According to r2SCAN, K2Li2TiO4 in P2_1/c, #14 has a ρ of 2.65 g/cm³, a decomposition energy (negative if stable) of 18 meV atom⁻¹ and a cohesive energy per atom of 4.75 eV atom⁻¹. According to r2SCAN+U, MnTiO4 in P2_1/c, #14 has a ρ of 4.68 g/cm³ and a decomposition energy (negative if stable) of 18 meV atom⁻¹. According to r2SCAN, Ti3S in Cmcm, #63 has a ρ of 4.86 g/cm³, a decomposition energy (negative if stable) of -13 meV atom⁻¹, a cohesive energy per atom of 5.17 eV atom⁻¹ and an electronic DOS g(EF) of 0.64 per eV per atom. At the r2SCAN level, BiSbSiO6 in P312, #149 shows a ρ of 6.90 g/cm³ and a cohesive energy per atom of 4.89 eV atom⁻¹. At the r2SCAN+rVV10 level, RaTi3Bi5 in P6/mmm shows a ρ of 9.02 g/cm³, a cohesive energy per atom of 3.71 eV atom⁻¹ and an electronic DOS g(EF) of 0.487 per eV per atom. At the r2SCAN+rVV10 level, Ag12Cd5Sn5TcSiTe12Se12 in C2, #5 shows a ρ of 5.87 g/cm³, a decomposition energy (negative if stable) of 114 meV atom⁻¹, a cohesive energy per atom of 3.07 eV atom⁻¹ and an electronic DOS g(EF) of 0.01 per eV per atom. According to r2SCAN, Ce2AsO2 in P6_3/mmc, #194 has a ρ of 6.72 g/cm³, a decomposition energy (negative if stable) of 35 meV atom⁻¹, a cohesive energy per atom of 6.24 eV atom⁻¹ and an electronic DOS g(EF) of 1.08 per eV per atom. At the r2SCAN level, Co2Ni4Pt3 in C2/m, #12 shows a ρ of 13.98 g/cm³, a decomposition energy (negative if stable) of 25 meV atom⁻¹, a cohesive energy per atom of 5.08 eV atom⁻¹ and an electronic DOS g(EF) of 0.86 per eV per atom. According to HSE06+D3, AgPt17S36 in P-3m1 has a ρ of 8.43 g/cm³ and a decomposition energy (negative if stable) of 39 meV atom⁻¹. At the r2SCAN level, B19 WIr shows a ρ of 20.99 g/cm³, a decomposition energy (negative if stable) of -26 meV atom⁻¹, a cohesive energy per atom of 7.85 eV atom⁻¹ and an electronic DOS g(EF) of 0.59 per eV per atom. According to r2SCAN, CsTa2W7Si18C2N34 in Amm2 has a ρ of 5.36 g/cm³, a decomposition energy (negative if stable) of 59 meV atom⁻¹, a cohesive energy per atom of 6.28 eV atom⁻¹ and an electronic DOS g(EF) of 0.11 per eV per atom. According to r2SCAN, Zr2Ge3 in Pmmn has a ρ of 7.17 g/cm³, a decomposition energy (negative if stable) of 28 meV atom⁻¹, a cohesive energy per atom of 5.30 eV atom⁻¹ and an electronic DOS g(EF) of 0.30 per eV per atom. According to r2SCAN, aluminum sulfide in C2/m, #12 has a ρ of 2.65 g/cm³ and a cohesive energy per atom of 4.42 eV atom⁻¹. When Al2S3 (P61) is measured, the cohesive energy is 4.59 eV per atom (heats of formation). When Al2S3 (phase not stated) is measured, the density is 2.33 g/cm³ (single crystal, X-ray density, X-ray diffraction). According to r2SCAN, Nb4V2Re2H in Imm2 (no spin) has a ρ of 10.74 g/cm³, a cohesive energy per atom of 5.95 eV atom⁻¹ and an electronic DOS g(EF) of 0.571 per eV per atom. According to r2SCAN+rVV10, Sr4Bi6O19 in I23, #197 has a ρ of 7.10 g/cm³, a decomposition energy (negative if stable) of 72 meV atom⁻¹ and a cohesive energy per atom of 4.31 eV atom⁻¹. At the r2SCAN level, TiV5W3Ag in Cmme, #67 shows a ρ of 10.82 g/cm³, a decomposition energy (negative if stable) of 52 meV atom⁻¹, a cohesive energy per atom of 5.49 eV atom⁻¹ and an electronic DOS g(EF) of 0.98 per eV per atom. According to r2SCAN, iron palladium in P2/m, #10 has a ρ of 9.80 g/cm³, a decomposition energy (negative if stable) of 59 meV atom⁻¹, a cohesive energy per atom of 4.45 eV atom⁻¹ and an electronic DOS g(EF) of 0.63 per eV per atom. At the r2SCAN+rVV10 level, CsScO2 in R-3m, #166 shows a ρ of 5.46 g/cm³, a decomposition energy (negative if stable) of 80 meV atom⁻¹ and a cohesive energy per atom of 5.56 eV atom⁻¹. At the r2SCAN level, W4Al in I4/m, #87 shows a ρ of 16.18 g/cm³, a decomposition energy (negative if stable) of 61 meV atom⁻¹, a cohesive energy per atom of 7.10 eV atom⁻¹ and an electronic DOS g(EF) of 0.44 per eV per atom. At the r2SCAN+rVV10 level, Sc7Ta2N11 in P4/mmm, #123 shows a ρ of 6.08 g/cm³, a decomposition energy (negative if stable) of 115 meV atom⁻¹, a cohesive energy per atom of 6.77 eV atom⁻¹ and an electronic DOS g(EF) of 0.28 per eV per atom. According to r2SCAN, CaAl in Cmcm, #63 has a ρ of 2.03 g/cm³, a decomposition energy (negative if stable) of 32 meV atom⁻¹, a cohesive energy per atom of 3.10 eV atom⁻¹ and an electronic DOS g(EF) of 0.44 per eV per atom. At the r2SCAN+rVV10 level, MnNbO5 in P4/n, #85 shows a ρ of 4.35 g/cm³, a decomposition energy (negative if stable) of 193 meV atom⁻¹ and a cohesive energy per atom of 5.66 eV atom⁻¹. According to r2SCAN, YPt2B in P6222 has a ρ of 12.50 g/cm³, a decomposition energy (negative if stable) of -83 meV atom⁻¹, a cohesive energy per atom of 6.52 eV atom⁻¹ and an electronic DOS g(EF) of 0.20 per eV per atom. According to r2SCAN, Hf7TeO16 in P1, #1 has a ρ of 9.58 g/cm³, a decomposition energy (negative if stable) of 37 meV atom⁻¹ and a cohesive energy per atom of 7.27 eV atom⁻¹. According to r2SCAN, ZrIrAs in Pnma, #62 has a ρ of 11.94 g/cm³, a decomposition energy (negative if stable) of 76 meV atom⁻¹, a cohesive energy per atom of 6.20 eV atom⁻¹ and an electronic DOS g(EF) of 0.13 per eV per atom. According to r2SCAN+rVV10, BiAsS3 in Pnma, #62 has a ρ of 5.09 g/cm³, a decomposition energy (negative if stable) of 45 meV atom⁻¹ and a cohesive energy per atom of 3.24 eV atom⁻¹. At the r2SCAN level, Ti2V2Mo6ZnGe3C8 in Aem2 shows a ρ of 7.45 g/cm³ and an electronic DOS g(EF) of 0.31 per eV per atom. According to r2SCAN, NiZn5As4 in P-42m has a ρ of 5.97 g/cm³, a decomposition energy (negative if stable) of 120 meV atom⁻¹, a cohesive energy per atom of 2.46 eV atom⁻¹ and an electronic DOS g(EF) of 0.21 per eV per atom. At the r2SCAN level, CsTiTa2S6 in P-62m, #189 shows a ρ of 4.63 g/cm³, a decomposition energy (negative if stable) of 48 meV atom⁻¹, a cohesive energy per atom of 5.33 eV atom⁻¹ and an electronic DOS g(EF) of 0.41 per eV per atom. At the r2SCAN+rVV10 level, NaMgH3 in P63/mmc shows a ρ of 1.35 g/cm³, a decomposition energy (negative if stable) of 85 meV atom⁻¹ and a cohesive energy per atom of 2.22 eV atom⁻¹. According to PBEsol, ScGaO3 in R-3, #148 has a ρ of 5.10 g/cm³ and a decomposition energy (negative if stable) of 50 meV atom⁻¹. According to r2SCAN+U, V2O5 in C2/m has a ρ of 3.38 g/cm³. In experiments on V2O5 (Pmmn), the density is 3.357 g/cm³.